## amorphous InGaZnO4, O atom (of a hydroxyl; neighbours Zn at 2.02 Å (which has 5 O), Zn at 2.06 Å (5 O), In at 2.22 Å (6 O); H at 0.973 Å; 0.97 Å from the defect) at interstitial H (charge -1; as a hydroxyl; nearest metals Zn at 2.4 Å, Zn at 2.5 Å, Ga at 2.5 Å, Ga at 2.5 Å and In at 2.8 Å)
LAK on r2SCAN geometries results
remark: such values missed their lab check; a learned potential made the glass; metals trap two of the electrons, and in HSE06 such forms are almost never as stable as charge +1
quadrupole coupling C_Q of ¹⁷O: -5.75 MHz
field-gradient asymmetry η: 0.38

## a-InZnO (In:Zn = 5:1), O atom (neighbours In at 2.12 Å (which has 5 O), In at 2.23 Å (6 O), In at 2.40 Å (6 O), In at 2.43 Å (6 O); 1.73 Å from the defect) at an O vacancy holding one H (charge +1; as H on metal; the missing O was bonded to 4 In; nearest metals In at 2.2 Å, In at 2.3 Å, In at 2.5 Å, In at 2.7 Å and Zn at 2.9 Å)
HSE06 on r2SCAN geometries results
remark: such values missed their lab check; a learned potential made the glass; the sign means little, as η is near 1
quadrupole coupling C_Q of ¹⁷O: 1.48 MHz
field-gradient asymmetry η: 0.96

## a-In–Ga–Zn–O with cation ratio In:Ga:Zn = 4:1:1, O atom (bonded to 3 In and 1 Zn at 1.94 to 2.27 Å), pristine, quenched model 4
LAK on r2SCAN geometries results
remark: such values missed their lab check; a learned potential made the glass
quadrupole coupling C_Q of ¹⁷O: 2.10 MHz

## a-In–Ga–Zn–O with cation ratio In:Ga:Zn = 2:2:1, O atom (bonded to 2 In, 1 Ga and 1 Zn at 1.84 to 2.34 Å), pristine, quenched model 1
LAK on r2SCAN geometries results
remark: such values missed their lab check; a learned potential made the glass
quadrupole coupling C_Q of ¹⁷O: 3.17 MHz

## a-In–Ga–Zn–O with cation ratio In:Ga:Zn = 1:1:2, O atom (bonded to 3 In and 1 Zn at 1.97 to 2.22 Å), pristine, quenched model 4
r2SCAN with semicore states results
remark: such values missed their lab check; a learned potential made the glass
quadrupole coupling C_Q of ¹⁷O: -2.96 MHz

## a-In–Ga–Zn–O with cation ratio In:Ga:Zn = 3:1:2, O atom (bonded to 4 In; 2.90 Å from the defect) at an O vacancy holding one H (charge +1; as H on metal; the missing O was bonded to 3 In and 1 Zn; nearest metals Zn at 2.0 Å, In at 2.2 Å, In at 2.5 Å, In at 2.5 Å and In at 3.6 Å)
r2SCAN results
remark: such values missed their lab check; a learned potential made the glass
quadrupole coupling C_Q of ¹⁷O: 2.92 MHz
field-gradient asymmetry η: 0.11

## a-InZnO (In:Zn = 2:1), O atom (bonded to 2 In and 1 Zn; 2.47 Å from the defect) at interstitial H (charge -1; as H on metal; nearest metals Zn at 1.7 Å, In at 1.8 Å, Zn at 3.0 Å, In at 3.2 Å and In at 3.3 Å)
HSE06 on r2SCAN geometries results
remark: such values missed their lab check; a learned potential made the glass; usually not the lowest form at this charge
quadrupole coupling C_Q of ¹⁷O: 3.60 MHz

## a-In–Ga–Zn–O with cation ratio In:Ga:Zn = 2:1:1, O atom (bonded to 2 In and 1 Zn; 3.31 Å from the defect) at interstitial H (charge +1; as a hydroxyl; nearest metals In at 2.6 Å, In at 2.7 Å, In at 2.7 Å, Zn at 2.8 Å and Ga at 3.2 Å)
r2SCAN results
remark: such values missed their lab check; a learned potential made the glass
quadrupole coupling C_Q of ¹⁷O: 4.33 MHz
field-gradient asymmetry η: 0.21

## a-InZnO (In:Zn = 1:1), O atom (bonded to 1 In and 2 Zn; 3.92 Å from the defect) at interstitial H (charge +1; as a hydroxyl; nearest metals In at 2.5 Å, In at 2.7 Å, In at 2.7 Å, Zn at 2.8 Å and Zn at 2.9 Å)
r2SCAN results
remark: such values missed their lab check; a learned potential made the glass; includes a lasting rearrangement of the glass
quadrupole coupling C_Q of ¹⁷O: 4.30 MHz
field-gradient asymmetry η: 0.14